Calculated properties

formula; case; method; remark; result
the reaction TaCl5* → TaCl4* + Cl* on Al-terminated Al3Ta(110) precovered with 17.2 Al per nm²; 1.4 nm² cell; RPBE//rev-vdW-DF2; no saddle was found on the path; "apparent activation energy along the proposed path, relative to the reactant in the gas phase 0.64 eV; coverage-induced shift of the proposed path's energy maximum (vs. clean surface, gas-phase reference) 1.25 eV"
decomposition of surface-bound RhCl₃ to surface-bound RhCl₂ and Cl on Rh(111) with 11.9 coadsorbed Al atoms per nm²; surface cell area 1.01 nm²; optB88-vdW//rev-vdW-DF2; "the same calculation in rev-vdW-DF2 missed its lab check on clean surfaces' barriers; the search may have missed a lower arrangement of the layer; no saddle, as the path falls straight to the products; a reactant or product has no intact minimum"; apparent activation energy along the proposed path, relative to the reactant in the gas phase -2.83 eV
BH₃* dissociation into BH₂* + H* on the Ir(111) surface at an acac coverage of 3.1 nm⁻²; 1.61 nm² cell, acac: acetylacetonate; rev-vdW-DF2; "this method missed its lab check on clean surfaces' barriers; the layer has a lower arrangement that the search missed; the search may have missed a lower arrangement of the layer; any barrier to entering the layer is left out; no saddle was found on the path; further bonds break past the saddle; the top lies below the separated reactants or products"; apparent activation energy along the proposed path, relative to the reactant in the gas phase -2.34 eV
decomposition of Si₃H₈* to SiH₃SiHSiH₃* + H* over silicon-terminated NbSi₂(101̄2) with preadsorbed bromine (6.5 atoms/nm²); surface cell area 1.53 nm²; optB88-vdW//rev-vdW-DF2; "the same calculation in rev-vdW-DF2 missed its lab check on clean surfaces' barriers; the surface itself rearranges; the layer rearranges into a higher form than its reference, and a lower one may exist; the barrier may be far too high, as the top wasn't joined to the reactant; getting through the layer probably has a higher barrier; no saddle, as the path falls straight to the products"; apparent activation energy along the proposed path, relative to the reactant in the gas phase 0.71 eV